According to r²SCAN, one fluorine atom introduced into the amorphous Ti42C17N41 structure (single cell, most stable site, neighbours Ti 1.96, Ti 2.03, N 2.52 Å, no ZPE) (remark: not checked against measurements; a learned potential made the glass) has a solution energy E_sol at the lowest-energy site (per atom, referenced to F2 gas) of -4.56 eV.
According to RPBE on rescaled r2SCAN geometries, one fluorine atom introduced into the amorphous WSi2 structure (not ZPE-corrected, lowest-energy site of one cell, surrounding Si atoms at 1.68, 2.22 and 2.74 Å) (remark: not checked against measurements; a cell of the glass isn't fully settled; a learned potential made the glass) has a solution energy E_sol at the lowest-energy site (per atom, referenced to F2 gas) of -1.74 eV.
According to RPBE on rescaled r2SCAN geometries, one hydrogen atom introduced into the amorphous W2C structure (zero-point energy omitted, average of the model structures) (remark: not checked against measurements; a learned potential made the glass) has a solution energy E_sol at the lowest-energy site (per atom, referenced to H2 gas) of 0.08 eV.
According to r²SCAN, one chlorine atom introduced into the amorphous W64B20N16 structure (zero-point energy omitted, average of the model structures) (remark: not checked against measurements; a most stable site has a host atom moved to another place, and a lower one may have been missed; a learned potential made the glass) has a solution energy E_sol at the lowest-energy site (per atom, referenced to Cl2 gas) of 0.84 eV.
According to PBEsol on rescaled r2SCAN geometries, one oxygen atom introduced into the amorphous Ta39Al14N47 structure (in one cell, at the most stable site, with nearby atoms Al 1.78, Al 1.81, Ta 2.18, Ta 2.29 Å away, without zero-point energy) (remark: not checked against measurements; a most stable site has a host atom moved to another place, and a lower one may have been missed; a learned potential made the glass) has a dissolution energy per atom from gaseous triplet O2 at the most stable site of -4.51 eV.
At the r²SCAN level, one chlorine atom introduced into the amorphous Ta4N5 structure (zero-point energy omitted, average of the model structures) (remark: not checked against measurements; a most stable site has a host atom moved to another place, and a lower one may have been missed; a cell of the glass isn't fully settled; a learned potential made the glass) shows a solution energy E_sol at the lowest-energy site (per atom, referenced to Cl2 gas) of -1.15 eV.